{"compound": "AuAlClBr3", "space_group": "P1", "method": "TASK", "mh* (harmonic average over directions) [m0]": 1.241}
{"compound": "HBiSe2O6", "space_group": "Cc", "method": "rVV10", "remark": "doubtful", "mh* (harmonic average over directions) [m0]": 2.228}
{"compound": "ordered CsMgZn3As1.5P1.5", "space_group": "C2", "method": "DFT-PBEsol", "mh* (harmonic average over directions) [m0]": 0.318, "energy relative to the composition-weighted average of CsMgZn3As3 and CsMgZn3P3 in their Pmm2 forms [meV/atom]": 2.679}
{"compound": "ordered RbO2I0.75Cl0.25", "space_group": "Imm2", "method": "DFT-PBEsol", "mh* (harmonic average over directions) [m0]": 1.033, "energy relative to the composition-weighted average of RbO2Cl and RbO2I in their Cmcm forms [meV/atom]": 11.04}
{"compound": "BaGa2Te4", "space_group": "Cccm", "method": "DFT-r2SCAN", "remark": "doubtful", "mh* (harmonic average over directions) [m0]": 0.609}
{"compound": "ordered Cu2Zn0.5Cd0.5GeS2Te2", "space_group": "P1", "method": "DFT-r2SCAN", "mh* (harmonic average over directions) [m0]": 0.287, "median ħω of optical transitions [eV]": 3.559, "energy relative to the composition-weighted average of Cu2CdGeS2Te2 and Cu2ZnGeS2Te2 in their C2 forms [meV/atom]": 4.130}
{"compound": "SnPt2O6", "space_group": "C2/m", "method": "r2SCAN+D3(BJ)-ATM", "remark": "doubtful", "mh* (harmonic average over directions) [m0]": 2.315}
{"compound": "ZrTiNi2InSb", "space_group": "Fdd2", "method": "DFT-r2SCAN", "mh* (harmonic average over directions) [m0]": 0.850, "energy relative to the composition-weighted average of Ti2Ni2InSb and Zr2Ni2InSb in their I-42d forms [meV/atom]": 15.95}
{"compound": "In2Ga2S3Se", "space_group": "Cm", "method": "PBEsol+D3+SOC", "mh* (harmonic average over directions) [m0]": 0.294}
{"compound": "ordered In0.75Al0.25P0.5Sb0.5", "space_group": "Cmm2", "method": "DFT-r2SCAN", "mh* (harmonic average over directions) [m0]": 0.139, "maximum phonon frequency at Γ (simulation cell) [cm-1]": 362.7}
{"compound": "CuAgNb2O6", "space_group": "P2_1", "method": "SG4", "remark": "doubtful", "mh* (harmonic average over directions) [m0]": 3.035}
{"compound": "ordered NaBr0.2I0.8", "space_group": "I4/mmm", "method": "DFT-r2SCAN", "mh* (harmonic average over directions) [m0]": 1.029}
{"compound": "CuS2C2O6F6", "space_group": "P-1", "system": "two-dimensional crystal, 2 layers", "method": "HSE06+D3(BJ)", "mh* (harmonic average over directions) [m0]": 1.970, "maximum spin magnetic moment on a single atom [μ_B]": 0.825}
{"compound": "Zr2TiSiO8", "space_group": "Pm", "method": "DFT-r2SCAN", "mh* (harmonic average over directions) [m0]": 1.533}
{"compound": "CoO8Cl2", "space_group": "R-3", "method": "rVV10", "remark": "doubtful: differences from other cells or methods may come from unequal k-meshes, smearings or other settings", "mh* (harmonic average over directions) [m0]": 7.658}
{"compound": "BaMgCdPAs", "space_group": "Cmc21", "method": "DFT-PBEsol", "mh* (harmonic average over directions) [m0]": 0.245, "Hill-averaged shear modulus GH [GPa]": 27.14, "Young's modulus (Voigt–Reuss–Hill average) [GPa]": 69.55, "maximum phonon frequency at Γ (simulation cell) [cm-1]": 272.7, "Poisson's ratio (Hill)": 0.281, "isotropic aggregate VP [km s⁻¹]": 4.163}
{"compound": "Sn4Ge4SeS3Te4", "space_group": "Cm", "method": "rev-vdW-DF2", "mh* (harmonic average over directions) [m0]": 0.225, "energy relative to the composition-weighted average of SnGeSTe and SnGeSeTe in their Pm forms [meV/atom]": 3.072}
{"compound": "Pt3Zn2O8", "space_group": "C2/m", "method": "DFT-PBEsol", "mh* (harmonic average over directions) [m0]": 1.506}
{"compound": "CsRbAuP", "space_group": "Ama2", "method": "DFT-r2SCAN", "mh* (harmonic average over directions) [m0]": 1.407}
{"compound": "AgP3O8", "space_group": "C2/m", "method": "DFT-PBEsol", "remark": "doubtful", "mh* (harmonic average over directions) [m0]": 5.196}
{"compound": "CaZnAsCl", "space_group": "R-3m", "system": "two-dimensional crystal, 1 layer", "method": "rVV10", "mh* (harmonic average over directions) [m0]": 0.204}
{"compound": "Al7P4Sb2As", "space_group": "P1", "method": "vdW-DF2", "mh* (harmonic average over directions) [m0]": 0.319, "energy relative to the composition-weighted average of Al7P4Sb3 and Al7P4As3 in their R3 forms [meV/atom]": 5.669}
{"compound": "KGaH2", "space_group": "Cmcm", "method": "WC", "remark": "doubtful", "mh* (harmonic average over directions) [m0]": 0.289}
{"compound": "ZrP2O6F2", "space_group": "P-3m1", "method": "rev-vdW-DF2", "remark": "doubtful", "mh* (harmonic average over directions) [m0]": 2.245}
{"compound": "K2Al2Se3S", "space_group": "P1", "method": "DFT-PBEsol", "mh* (harmonic average over directions) [m0]": 1.239, "maximum phonon frequency at Γ (simulation cell) [cm-1]": 470.4, "median ħω of optical transitions [eV]": 6.234, "energy relative to the composition-weighted average of KAlS2 and KAlSe2 in their C2/c forms [meV/atom]": 1.577}
{"compound": "ordered Na0.75Li0.25HSe", "space_group": "P2", "method": "DFT-PBEsol", "remark": "doubtful", "mh* (harmonic average over directions) [m0]": 1.278}
{"compound": "alpha-manganous sulfate", "experiment": "ordered moment 4.8 μB (orthorhombic, for Mn, 4.2 K)", "method": "DFT-r2SCAN", "mh* (harmonic average over directions) [m0]": 1.291, "maximum spin magnetic moment on a single atom [μ_B]": 4.599}
{"compound": "MoSSe", "space_group": "R3m", "system": "two-dimensional crystal, 1 layer", "method": "optB88-vdW", "remark": "doubtful", "mh* (harmonic average over directions) [m0]": 3.844}
{"compound": "BeCdSe2", "space_group": "Pna21", "method": "DFT-r2SCAN", "mh* (harmonic average over directions) [m0]": 0.423}
{"compound": "AlB3N2P2", "space_group": "Cm", "method": "TASK", "remark": "doubtful", "mh* (harmonic average over directions) [m0]": 0.512}
{"compound": "ordered CdSe0.25Te0.5S0.25", "space_group": "Pm", "method": "TASK", "mh* (harmonic average over directions) [m0]": 0.313}
{"compound": "HfPt3S8", "space_group": "C2/m", "system": "two-dimensional crystal, 1 layer", "method": "rVV10", "mh* (harmonic average over directions) [m0]": 1.118}